Task: estimate the r2SCAN+U result for monoclinic Mo9O26 in P2/c, monoclinic.
Answer: m_net per magnetic atom (spins free to rotate) 0.00 Bohr magnetons

Task: estimate the r2SCAN+U result for Cu3FeGa2Rh2O9 in P-6m2, hexagonal.
Answer: m_net per magnetic atom (spins free to rotate) 0.00 Bohr magnetons

Q: What does r2SCAN+U give for MnO in P63/mmc, hexagonal?
A: The m_net per magnetic atom (spins free to rotate) is 0.00 Bohr magnetons.

Q: What does r2SCAN+U give for AlMoO3 in P63/mmc, hexagonal?
A: The m_net per magnetic atom (spins free to rotate) is 0.00 Bohr magnetons.

Task: estimate the r2SCAN+U result for Cu2FeGaRh2O7 in R3m, rhombohedral.
Answer: m_net per magnetic atom (spins free to rotate) 0.00 Bohr magnetons

Q: What does r2SCAN+U+rVV10 give for MnF2 in Pa-3?
A: The m_net per magnetic atom (spins free to rotate) is 0.00 Bohr magnetons.

Task: estimate the r2SCAN+U result for Na3SrCrW2ReO12 in P1, triclinic.
Answer: m_net per magnetic atom (spins free to rotate) 0.00 Bohr magnetons

Task: estimate the r2SCAN+U result for Fe4O5 in Cmcm, orthorhombic.
Answer: m_net per magnetic atom (spins free to rotate) 0.00 Bohr magnetons

Task: estimate the r2SCAN+U result for Cu2O3 in R-3c, rhombohedral.
Answer: m_net per magnetic atom (spins free to rotate) 0.00 Bohr magnetons

Task: estimate the r2SCAN+U result for CuMoO2 in R-3m, rhombohedral.
Answer: m_net per magnetic atom (spins free to rotate) 0.00 Bohr magnetons

Task: estimate the r2SCAN+U result for Lu2CuO4 in I4/mmm, tetragonal.
Answer: m_net per magnetic atom (spins free to rotate) 0.00 Bohr magnetons

Task: estimate the r2SCAN meta-GGA result for Sm2MoMn3Ge4 in P-4m2, tetragonal (remark: 4f moments left out).
Answer: m_net per magnetic atom (spins free to rotate) 1.34 Bohr magnetons and magnetisation μ₀M with spins free to rotate 0.25 T